Calculated properties

When W2MoGeSi5 (Cm, #8) is calculated with r2SCAN, the DOS near EF (about ±0.4 eV) is 0.110 states/eV per atom.
When the point defect Sb_Sn in alpha-stannous oxide (+0.5% equibiaxial strain parallel to (001), Sb doping level 12.5%) is calculated with LDA, the DOS near EF (about ±0.4 eV) is 0.124 states/eV per atom.
We ran r2SCAN on Hf6NbVN8 (P2/m, #10) and found that its DOS near EF (about ±0.4 eV) is 0.299 states/eV per atom, its spin polarization around the Fermi energy is 2.05 % and its max. atomic spin moment ms is 1.947 Bohr magnetons.
When Si2GeC (Ama2, #40) is calculated with LDA, the DOS near EF (about ±0.4 eV) is 0.162 states/eV per atom.
We ran PBEsol on N substituting for C (next to 3 Hf, 1 Nb and 2 Ti) in TiHf2NbC4 (P-1) (1 in 16) and found that its DOS near EF (about ±0.4 eV) is 0.249 states/eV per atom.
When the point defect V_Sn^{0} in SnSi3Ge4 (R3m, #160) (supercell size: 32 atoms) is calculated with PBEsol (remark: doubtful), the DOS near EF (about ±0.4 eV) is 0.207 states/eV per atom.
We ran optB88-vdW on Ta2C (tantalum hemicarbide) (I4/mcm, #140) and found that its DOS near EF (about ±0.4 eV) is 0.470 states/eV per atom.
When Ag substituting for Ni in NiTi (P21/m) (under -1.5% of biaxial strain in the (010) plane, 25% Ag) is calculated with PBEsol, the DOS near EF (about ±0.4 eV) is 1.132 states/eV per atom.
When the point defect Pt_Y^{0} in YPt2Si2 (P4/nmm, #129) (supercell size: 30 atoms) is calculated with PBEsol (remark: doubtful: the average over energy may be far from the value at the Fermi level itself, and can even change the other way), the DOS near EF (about ±0.4 eV) is 0.409 states/eV per atom.
When TaSnS3Se (Pm, #6) is calculated with vdW-DF-C09, the DOS near EF (about ±0.4 eV) is 0.314 states/eV per atom.
When Pd4Ni2Sn3 (Amm2) is calculated with PBEsol, the DOS near EF (about ±0.4 eV) is 0.372 states/eV per atom.
We ran PBE on TaNb3 (Fm-3m, #225) and found that its DOS near EF (about ±0.4 eV) is 1.392 states/eV per atom.
We ran revPBE on Ag6InSn (Pmm2, #25) and found that its DOS near EF (about ±0.4 eV) is 0.299 states/eV per atom.
When the point defect Pb_Al in MoSi2-type Cr2Al (1/9 substitution) is calculated with LDA, the DOS near EF (about ±0.4 eV) is 0.803 states/eV per atom.
When Si3GeC2 (P21, #4) is calculated with PBEsol, the DOS near EF (about ±0.4 eV) is 0.186 states/eV per atom.
When the point defect Cl_S (3-fold site) in Mo6SnS8 Chevrel phase (1/16 substitution) is calculated with PBEsol (remark: doubtful), the DOS near EF (about ±0.4 eV) is 0.412 states/eV per atom.
When the point defect V_N^{0} in Cu2NF (P-4m2, #115) (supercell size: 32 atoms) is calculated with r2SCAN, the DOS near EF (about ±0.4 eV) is 0.342 states/eV per atom.
When In substituting for Al (site 3 of 5) in NiCuAl5 (R3m) (1 in 20) is calculated with r2SCAN+SOC, the DOS near EF (about ±0.4 eV) is 0.362 states/eV per atom.
When the point defect Si_W^{0} in WMoSi4 (C2/m, #12) (supercell size: 36 atoms) is calculated with PBE, the DOS near EF (about ±0.4 eV) is 0.250 states/eV per atom.
When Ca substituting for Ba in BaAu5 (P6/mmm) (1 in 6) is calculated with r2SCAN (remark: doubtful), the DOS near EF (about ±0.4 eV) is 0.345 states/eV per atom.
We ran r2SCAN on a neutral Ti vacancy (next to 3 Ge and 7 Si) in Ti2GeSi3 (C2) (36-atom cell) and found that its DOS near EF (about ±0.4 eV) is 0.381 states/eV per atom.
We ran r2SCAN on the point defect C_N^{0} in Hf2ZrCN2 (P-3m1, #164) (supercell size: 24 atoms) and found that its DOS near EF (about ±0.4 eV) is 0.248 states/eV per atom.
We ran r2SCAN+D3(BJ)-ATM on the point defect P_C in Ti3AlC (R-3m, #166) (1/7 substitution) and found that its DOS near EF (about ±0.4 eV) is 0.695 states/eV per atom.
When the point defect Nb_V (site 7 of 7) in TiV7Al4C4 (Pm, #6) (doped with 7.14% niobium) is calculated with optB88-vdW, the DOS near EF (about ±0.4 eV) is 0.531 states/eV per atom.